[LDA+U, by the generalised Bloch theorem] β-CrPO4 (Cmcm) (remark: with a gain too small to trust): real-space period of the spiral magnetic order using the generalised Bloch theorem = 14 Å